Task: estimate the r2SCAN on HSE06 geometries result for Sn substituting for P in GaP (charge 0, spin 1/2, about C1 symmetry, nucleus: P with 4 Ga at 2.35 to 2.37 Å, 3.84 Å from the atom with the most spin) (remark: the isotropic part lacks core polarization).
Answer: isotropic ³¹P hyperfine coupling constant 43.1 MHz and axial hyperfine parameter b of phosphorus-31 (with A∥ = a + 2b) 16.8 MHz

Q: What does HSE06 give for In on P's site in zinc-blende InP [F-43m] (charge +2, spin 1, about C3v symmetry, nucleus: P with 4 In at 2.54 to 2.59 Å, 3.99 Å from the atom with the most spin, mean of 3 alike) (remark: the ground state is unsure; the isotropic part lacks core polarization)?
A: The isotropic ³¹P hyperfine coupling constant is 23.1 MHz and the axial hyperfine parameter b of phosphorus-31 (with A∥ = a + 2b) is 8.36 MHz.

Q: What does HSE06 give for the P-N pair (P_Si–N_O) in tetragonal ZrSiO₄ [I4₁/amd] (charge -1, spin 1/2, about C1 symmetry, nucleus: P with 3 O at 1.55 to 1.57 Å and 1 N at 1.56 Å, part of the defect, 3.68 Å from the atom with the most spin) (remark: this charge is never the stable one; the isotropic part lacks core polarization)?
A: The isotropic ³¹P hyperfine coupling constant is 1.05 MHz and the axial hyperfine parameter b of phosphorus-31 (with A∥ = a + 2b) is 1.81 MHz.

Q: What does HSE06 give for Al on Si's site next to P on Si's site in HfSiO4 [I41/amd] (charge +1, spin 1/2, about Cs symmetry, nucleus: P with 4 O at 1.54 Å, part of the defect, 5.23 Å from the atom with the most spin) (remark: the isotropic part lacks core polarization)?
A: The isotropic ³¹P hyperfine coupling constant is -0.04 MHz and the axial hyperfine parameter b of phosphorus-31 (with A∥ = a + 2b) is 0.21 MHz.